First-principles data

the gas-phase dissociative electron attachment e⁻ + SiHMe → SiH + CH3⁻ by B2GP-PLYP-D3(BJ)//ωB97X-D3(BJ) (remark: not checked against measurements) -> minimum energy thermochemically required for the reaction at 0 K 3.08 eV
the aqueous cleavage of the Si-H bond of SiH(SiH3)2-H (a cluster model of silicon) by NH3, 3 further explicit waters, etchant at 1 mol/L, direct path with no adduct by DLPNO-CCSD(T)/CBS//B3LYP-D4 plus ωB97M-V/SMD solvation (remark: this method missed its lab check; no saddle was found, so a constrained structure stands in for it) -> Gibbs free energy of the first transition state (Si-N bond formation and Si-H bond cleavage) relative to the separated reactants at 25 °C 178.3 kJ/mol
(001)-stacked superlattice of perovskite-structured SrTiO₃ and BaTiO₃, 1 and 3 cation planes in turn, stress-free, space group Cm by HSE06 on r2SCAN+rVV10 geometries (remark: not checked against measurements) -> computed electronic band gap 3.71 eV
Ir (space group Fm3̄m), complex formed by two interstitial nitrogen atoms, 108-site cell, d(N–N) = 2.71 Å, 1 host neighbor in common, CN(N–Ir) = 4 for each by PBEsol on rescaled r2SCAN geometries (remark: not checked against measurements; the interaction reaches far, so further shells and periodic images may matter) -> binding energy (positive for attraction) -0.167 eV
an adlayer of dmbd on Ru(0001), 1.02 nm² cell, dmbd: 2,3-dimethylbutadiene by rev-vdW-DF2 (remark: a forced packing, past saturation) -> electron work function at a surface coverage of 3.9 nm⁻² 3.21 eV, mean atoms-in-molecules (Bader) net charge per adsorbate at 3.9 per square nanometre -0.51 e
nitrogen-doped polar orthorhombic HfO₂ (space group Pca2_1), N on 3.12% of anion sites, compensating V_O on 1.56% of O sites, (111) film, biaxial misfit strain +2%, Hf₃₂O₆₁N₂ computational cell by r2SCAN+rVV10 -> Hf effective coordination number 6.6, average first-shell bond length of Hf 2.141 angstrom, O effective coordination number 3.4, average first-shell bond length of O 2.142 angstrom, N effective coordination number 3.8, average first-shell bond length of N 2.127 angstrom
W(110) (clean surface), MoOCl4 adsorbed on a full inhibitor layer of aniline (bound by aniline → C6H6N* + ½ H2; 2.0 per nm²), A = 1.48 nm² per cell by transition-state theory on rev-vdW-DF2//r2SCAN+rVV10 (remark: not checked against measurements; with estimated vibrations) -> k_B T² d ln k_des/dT for molecular desorption at 400 °C 4.92 eV, common logarithm of k_des in s⁻¹ for the molecularly adsorbed species leaving intact at 250 °C -29.5, common logarithm of k_des in s⁻¹ for the molecularly adsorbed species leaving intact at 400 °C -18.9, common logarithm of k_des in s⁻¹ for the molecularly adsorbed species leaving intact at 550 °C -12.2
dissociative electron ionisation of isolated Mo(CO)₄(NH₃) (products: Mo(CO)₄, NH₃⁺, 2 e⁻) by B2GP-PLYP-D3(BJ)//ωB97X-D3(BJ) (remark: not checked against measurements) -> minimum energy thermochemically required for the reaction at 0 K 11.41 eV
reduced-density amorphous InGaZnO₄ (ρ = 5.53 g cm⁻³), In atom (bonded to 6 O; 3.89 Å from the defect) at an O vacancy (charge +2; the missing O was bonded to 2 In and 1 Zn; nearest metals In at 2.2 Å, In at 2.4 Å, Zn at 2.6 Å, Zn at 3.7 Å and Zn at 3.7 Å) by DFT (r2SCAN) (remark: such values missed their lab check, which had only other elements; a learned potential made the glass) -> ¹¹⁵In C_Q -101 MHz, quadrupolar asymmetry 0.28
C15 ScIr₂, r2SCAN-relaxed structure by DFT (PBEsol) (remark: the lattice has imaginary phonons at 295 K in one or more functionals) -> ρλ at constant λ 19.8 ×10⁻¹⁶ Ω m²
gas-phase reaction P(OiPr)3 → P(OiPr)2 + OiPr by a collision-limit estimate on ωB97M(2)//PBE0-D3(BJ) (remark: not checked against measurements) -> maximum possible log10 k∞ at 200 °C, k∞ in s⁻¹ -23.3, maximum possible log10 k∞ at 300 °C, k∞ in s⁻¹ -15.6, maximum possible log10 k∞ at 400 °C, k∞ in s⁻¹ -10.1
CoSi2 (space group Fm-3m), (221) surface, outer planes as cut: Si2/Co/Si2/Co at depths of 0.0/0.4/0.9/1.3 Å by r2SCAN+rVV10//rev-vdW-DF2 (remark: not checked against measurements) -> surface formation energy (at mid-range chemical potentials) 2.22 J/m^2
gaseous RuHF2 by PBE0-D3(BJ) -> E(BS doublet) − E(quartet) 62.0 kJ/mol
gaseous Hf(NH2)3(NMe2), name: triamido(dimethylamido)hafnium by ωB97M-V//ωB97X-D3(BJ) -> energy change on structural relaxation of the cation after vertical ionization -0.80 eV
[Ag(C₅H₇O₂)(H₂O)](aq), linear, singlet, ligand bound by 1 C; ligand, in any protonation state: acetylacetonate by ωB97M-V/SMD//B3LYP-D4 with no outer waters -> energy of the highest occupied molecular orbital -8.716 eV, LUMO eigenvalue (state may have diffuse character) 0.383 eV, ΔE_solv (continuum model) -118.9 kJ/mol, electric dipole moment 13.32 D
gaseous PS2, name: phosphorus disulfide by PBE0-D3(BJ)//ωB97X-D3(BJ) (remark: not checked against measurements) -> IP_vert 9.34 eV, IE_ad (rearranged cation structure) 8.57 eV, vertical electron affinity (VEA) 2.48 eV, AEA 2.96 eV, first VDE of the corresponding monoanion 3.23 eV
the gas-phase dissociation Ta(iPr)F4⁺ → Ta(iPr)F3⁺ (rearranged) + F by ωB97M-V//ωB97X-D3(BJ) (remark: not checked against measurements) -> D(0 K) 3.73 eV
amorphous SiO2 with 4.1 OH per nm², reaction O-H* + Al(iBu)3 → O-Al(iBu)2* + isobutane (Al(iBu)3 = triisobutylaluminium), 1.45 nm² cell by r2SCAN+rVV10 (remark: one patch of a glass that a learned potential made; the reference surface relaxed to a lower form; the slab has a lower form) -> interatomic distance across the newly formed Al–O bond in the relaxed product 1.84 angstrom
wurtzite-phase AlN (0001) layer between two grounded Si-terminated CoSi₂ (001) contacts, 8 cation planes thick, fluorite-type CoSi2 strained to fit the film, abrupt single-domain model, planes counted from the interface that the polarization points away from by r2SCAN+rVV10 (remark: not checked against measurements; an electrode reconstructed) -> out-of-plane polar cation–anion displacement in cation layer 1 0.59 angstrom, out-of-plane polar cation–anion displacement in cation layer 2 0.61 angstrom, out-of-plane polar cation–anion displacement in cation layer 3 0.60 angstrom, out-of-plane polar cation–anion displacement in cation layer 4 0.61 angstrom, out-of-plane polar cation–anion displacement in cation layer 5 0.61 angstrom, out-of-plane polar cation–anion displacement in cation layer 6 0.60 angstrom
2H-MoS2 (P63/mmc) with P on 1% of the S sites (3.7×10²⁰ cm⁻³), bulk layered crystal, periodic array of neutral dopants, at the undoped r2SCAN+rVV10 lattice, no spin-orbit coupling by LAK on r2SCAN+rVV10 geometries (remark: the same calculation in HSE06 missed its lab check) -> optical m* (undoped host, RBA, same hole density p) 0.780 m₀, bare plasma frequency ω_p of the pristine host under rigid-band p-type doping to the same carrier density 0.808 eV
Cu(111) (clean surface), reaction Hf(NMe2)4 → C8H23HfN4* + H* (by C-H scission; Hf(NMe2)4 = tetrakis(dimethylamido)hafnium) at a full inhibitor layer of 1-hexyne (bound by BuCCH → C6H9* + ½ H2; 6.1 per nm²), 10 Pa gas pressure, 1.48 nm² cell by transition-state theory on rev-vdW-DF2//r2SCAN+rVV10 (remark: not checked against measurements; a surface atom is drawn up, over an unknown barrier; from a constrained structure, not a true saddle; the final products' energy is unknown; with estimated vibrations) -> log10 of the site-normalized net reaction rate in s⁻¹ at 150 °C, with competing channels neglected -57.6, log10 of the site-normalized net reaction rate in s⁻¹ at 250 °C, with competing channels neglected -47.6, log10 of the site-normalized net reaction rate in s⁻¹ at 350 °C, with competing channels neglected -40.8
wurtzite ZnO, As-for-O substitution, most stable configuration of each charge state by DFT (r2SCAN) (remark: not checked against measurements) -> (+/0) thermodynamic transition level above the valence band edge 0.55 eV, pressure coefficient of the (+1/0) transition level relative to the valence band maximum -10 meV/GPa, pressure coefficient of the depth of the (+1/0) charge transition level below the conduction band edge 20 meV/GPa
reaction Mo((CH3)3CN)* → Mo(CH3C(CH2)(CH3)N)* + H* on Mo(321) by harmonic transition-state theory on RPBE//rev-vdW-DF2 -> log10(k_f/s⁻¹) at 200 °C 4.7, log10(k_f/s⁻¹) at 300 °C 6.1, log10(k_f/s⁻¹) at 400 °C 7.0, log10 of the reverse rate constant in s⁻¹ at 300 °C, per site at unit coverages 6.7
a-Si₃N₄ surface bearing 4.3 NH₂ groups and 4.3 NH groups per nm², reaction N-H* + SiCl4 → N-SiCl3* + HCl, A = 1.16 nm² per cell by rev-vdW-DF2//r2SCAN+rVV10 (remark: not checked against measurements; its edge-sharing tetrahedra may be unusually reactive; one patch of a glass that a learned potential made; the adsorbed by-product has given its proton to another atom; the slab has a lower form) -> energy of the adsorbed products relative to the separated reactants -1.75 eV, desorption energy of the gaseous by-product 1.26 eV